Formula; Space group; Case; expt.; Method; Remark; Result
GeSi2N4; Pm, No. 6; neutral germanium on the silicon site (Ge_Si) (site 1 of 4), vs. pure elements, 28 atoms/cell; -; DFT (PBE); -; formation energy E_f 2.34 eV
h-BN-type magnesium oxide (10-10); -; film thickness 12.1 Å; MgO (Fm-3m): ionisation energy 6.7 eV (MIES); HSE06@PBE; -; VBM depth below vacuum 6.54 eV
In4TeSSe2; Cm; sheet, 2 layers; -; PBE+D3(BJ); -; "⟨d_NN⟩ 2.644 Å; height difference Δz between the highest and lowest atoms 14.02 Å; average spacing between neighboring layers 8.408 Å"
CsMoFeP2 (1 0 0); I-4m2, No. 119; film thickness 3.9 Å; -; DFT (PBE); doubtful; "⟨d_NN⟩ 2.526 Å; slab thickness between the outermost nuclei 4.019 Å; minimum nearest-neighbour distance 2.245 Å"
δ-hafnium nitride (0 0 1); -; film thickness 6.8 Å; -; DFT (PBEsol); doubtful: it includes the strain energy of another functional's geometry; specific surface energy 1.75 J m⁻²
MnBiInTe4; R3m; -; -; PBE+D3(BJ); -; ΔE_f -0.21 eV/atom
FeCoP; Pnma, No. 62; -; -; DFT (PBEsol); -; "density of states N(E) averaged over approximately E_F ± 0.4 eV 0.659 states/eV per atom; spin polarization P close to the Fermi level -44.76 %; largest single-site spin moment (m_max) 1.650 μ_B"
PbNbO3; Pm-3m, No. 221; -; -; MACE-MPA-0 (machine-learned potential); -; volume per atom 14.0 Å^3/atom